First-principles data

Within HSE06, KNbO2 (P6_3/mmc, No. 194) is found to have a computed band gap of 1.84 eV.
Cs4TeS5 (Pmc21) was studied in HSE06, where its computed least direct gap equals 2.11 eV and its computed band gap with spin-orbit coupling equals 2.09 eV.